Computed values

1. SrRh<sub>2</sub>GeSi in #107: DFT-r2SCAN NN Rh–Si separation 2.37 angstrom, NN Rh–Ge separation 2.46 angstrom, NN Sr–Ge separation 3.25 angstrom
2. LiGeSbSe<sub>3</sub> in #156: DFT-r2SCAN NN Ge–Se separation 2.69 angstrom, NN Li–Se separation 2.76 angstrom, NN Sb–Se separation 2.85 angstrom